Calculated properties

Q: What does HSE03 give for C1 Cd1 N2 in R-3m?
A: The theoretical VBM–CBM gap is 3.38 eV.

Task: estimate the mBEEF result for Ir5 Ni1 Se8 in F-43m.
Answer: theoretical VBM–CBM gap 0.00 eV